Calculated properties

crystal & method & remark & result \\
\hline
R-3c Al2O3(01-12) on Fm-3m NbN(100) & r²SCAN+rVV10 & an idealized interface; this method failed its lab check & inverse interface capacitance with relaxed ions -1.1 m²/F; added equivalent oxide thickness with relaxed ions -0.4 Å \\
ZrVSi/SiGe(110) & DFT (r2SCAN) & - & interface energy 0.89 J/m² \\
face-centered cubic Pt(111)/hexagonal TaSi2(0001) interface & r²SCAN+rVV10 & - & work of separation 5.31 J/m²; shortest distance across 2.33 Å; contact potential 1.62 eV \\
film of Re(0001) on HfC(001) (rock salt type) & r²SCAN+rVV10 & - & work of separation 3.67 J/m²; work of adhesion (at most twice the metal's surface energy) 3.67 J/m²; contact angle 82 degrees; spacing 2.28 Å \\